First-principles data

Formula; Space group; Case; measured; Method; Remark; Result
half-Heusler HfNiSi; -; +3% equibiaxial strain in (001); -; DFT-PBEsol; -; "directionally averaged hole effective mass (harmonic mean) 0.564 mₑ; strain energy 26.44 meV atom⁻¹; average in-plane stress (tensile positive) 8.743 GPa"
MgGeZnO3; P3m1; in the unit cell of MgCdZnO3; -; DFT (LDA); -; directionally averaged hole effective mass (harmonic mean) 7.696 mₑ
K3NbO8; I-42m; -1% biaxial strain in the (110) plane; -; DFT-PBEsol; doubtful; directionally averaged hole effective mass (harmonic mean) 3.464 mₑ
WSSe; Cm; +0.8% biaxial strain in the (100) plane; -; GFN1-xTB (tight binding); -; "directionally averaged hole effective mass (harmonic mean) 0.710 mₑ; strain energy 1.559 meV atom⁻¹; average in-plane stress (tensile positive) 1.706 GPa"
wurtzite GaP; P63mc; -; GaP (sphalerite, F-43m): hole mass 0.67 m_e; DFT (LDA); -; directionally averaged hole effective mass (harmonic mean) 0.251 mₑ
Ge5SiN8; I-4; +2% biaxial strain parallel to (001), zero out-of-plane strain; -; LAK; doubtful; directionally averaged hole effective mass (harmonic mean) 1.547 mₑ
Sn3PO4F3; R3; +1% equibiaxial strain in (0001); -; DFT-PBE; doubtful; directionally averaged hole effective mass (harmonic mean) 4.360 mₑ
AlB3N4; Imm2; P = 6 GPa; -; PBEsol+D3(BJ); doubtful; directionally averaged hole effective mass (harmonic mean) 1.149 mₑ
PbGeTi2O6; P4/mmm; at 20 GPa; -; DFT (LDA); -; directionally averaged hole effective mass (harmonic mean) 0.370 mₑ
SnGeSi10; Cm; -; -; DFT-r2SCAN; -; directionally averaged hole effective mass (harmonic mean) 0.208 mₑ
Cu2PbO2; C2/c; +3.38% shear deformation between [001] and [010]; -; DFT-r2SCAN; doubtful; directionally averaged hole effective mass (harmonic mean) 1.857 mₑ
Al8P7As; R3m; +1.5% biaxial strain parallel to (0001), zero out-of-plane strain; -; DFT-PBE; -; "directionally averaged hole effective mass (harmonic mean) 0.408 mₑ; strain energy 5.655 meV atom⁻¹; average in-plane stress (tensile positive) 2.826 GPa"
Ge3Si3N8; Pm; +1.6% equibiaxial strain in (010); -; DFT-PBEsol; doubtful; directionally averaged hole effective mass (harmonic mean) 4.707 mₑ
Ag2TaNbO6; R3; +3% equibiaxial strain in (0001); -; DFT-PBE; doubtful; directionally averaged hole effective mass (harmonic mean) 2.267 mₑ
Hf3SiO8; Immm; -2.25% equibiaxial strain in (100); -; DFT (LDA); -; directionally averaged hole effective mass (harmonic mean) 1.647 mₑ
HfSn2SiO8; Cmmm; +3% equibiaxial strain in (001); -; revTPSS; -; "directionally averaged hole effective mass (harmonic mean) 1.905 mₑ; strain energy 19.29 meV atom⁻¹; average in-plane stress (tensile positive) 9.397 GPa"
AlBN2; Pmc21; uniaxially strained by +3% along [100]; -; DFT-PBEsol; doubtful; directionally averaged hole effective mass (harmonic mean) 1.117 mₑ
Hf2ZrTiO8; P2/m; +1.5% uniaxial strain along [001], other dimensions held; -; DFT-PBEsol; -; "directionally averaged hole effective mass (harmonic mean) 2.083 mₑ; strain energy 2.053 meV atom⁻¹; uniaxial stress (tension positive) 4.083 GPa"
AlGa3N4; P-43m; -; -; LAK; -; directionally averaged hole effective mass (harmonic mean) 0.514 mₑ
GeSiO4; P-6m2; -; -; PW91; doubtful; directionally averaged hole effective mass (harmonic mean) 2.453 mₑ
SnSiO4; Pmma; P = 1.5 GPa; -; DFT-r2SCAN; doubtful; directionally averaged hole effective mass (harmonic mean) 1.616 mₑ
HfZrSi2O8; Pm; -; -; SCAN; doubtful; directionally averaged hole effective mass (harmonic mean) 3.172 mₑ
Cs2PtH3F3; Fmm2; -; -; optB88-vdW; -; directionally averaged hole effective mass (harmonic mean) 3.677 mₑ
Sc3In2N5; R-3m; -; -; DFT-PBEsol; -; directionally averaged hole effective mass (harmonic mean) 0.399 mₑ
Na4Br3Cl; Pm-3m; -; -; GLLB-SC; -; directionally averaged hole effective mass (harmonic mean) 1.284 mₑ
Ti2Si3C5; R3m; +1.5% equibiaxial strain in (0001); -; DFT-PBE; doubtful; directionally averaged hole effective mass (harmonic mean) 0.736 mₑ
Y2GeSiO7; Cm; uniaxially strained by +0.75% along [001]; -; vdW-DF-cx; doubtful; directionally averaged hole effective mass (harmonic mean) 3.247 mₑ
Al6PAs2Sb3; P3m1; -; -; DFT-PBEsol; -; "directionally averaged hole effective mass (harmonic mean) 0.256 mₑ; VRH shear modulus G 33.64 GPa; VRH-averaged elastic modulus E 85.60 GPa; c11 112.6 GPa; c12 39.08 GPa"
KAlTi2O6; Pmm2; -; -; DFT-r2SCAN; doubtful; directionally averaged hole effective mass (harmonic mean) 2.696 mₑ
Ge5HfN8; Pm; -; -; DFT-PBE; doubtful; directionally averaged hole effective mass (harmonic mean) 1.505 mₑ
Sn2Pt2S7Se; Cm; uniaxially strained by -3% along [100]; -; r2SCAN+rVV10; -; directionally averaged hole effective mass (harmonic mean) 0.837 mₑ
GaBP2; P3m1; -; -; DFT (LDA); doubtful: the gap is so narrow that the bands may be inverted; directionally averaged hole effective mass (harmonic mean) 0.317 mₑ